Computed values

| formula | space group | system | measured | theory | calculated VBM–CBM gap [eV] |
|---|---|---|---|---|---|
| monoclinic Au1 Ga2 Mg4 Pt3 | C2 | (001) biaxial strain, ε = +1% | - | optB86b-vdW | 0.00 |
| Mn2CoNi9 | P-3m1 | - | - | optB88-vdW | 0.00 |
| orthorhombic Ge1 O8 Si3 | Pmmm | - | - | B3LYP | 6.42 |
| cubic Pd1 Ru7 | Im-3m | - | - | HSE06 | 0.00 |
| Y2TaNbO8 | C2 | - | - | DD-RSH-CAM | 6.37 |
| cubic BaSnO3 | Pm-3m | - | band gap 3.1 eV (perovskite) | TASK | 2.41 |
| cubic Cu1 Mg1 Pt1 Sc1 | F-43m | - | - | M06-SX | 0.00 |
| orthorhombic Hg3 K3 Rb3 Se1 Te2 | Imm2 | - | - | HSE06 | 2.46 |